Task: estimate the SCAN result for Ag2InGaGeO6 (space group C2).
Answer: mixing energy relative to Ag₂In₂GeO₆ and Ag₂Ga₂GeO₆ in the C2/m structure 14.56 meV/atom